Computed values

Calculations on NV⁻ in strained 3C-SiC (back-site C, ε = (+0.6, +0.6, 0)%) with PBE (216 sites) yield a zero-field splitting D of 914.8 MHz and a rhombic splitting E of 198 MHz.
With PBE (216 sites), we obtain for VV⁰ in 3C-SiC with side Ge and back Ge at (+2, +2, −2)% strain a zero-field splitting D of 789.0 MHz, a contact coupling a of ¹³C at C1 of 71.3 MHz and a dipolar coupling b of ¹³C at C1 of 21.7 MHz.
With PBE spin-spin tensor, we obtain for the negatively charged NV center in diamond with three cap silicon atoms a zero-field splitting D of 2579 MHz and a rhombic splitting E of 0.430 MHz.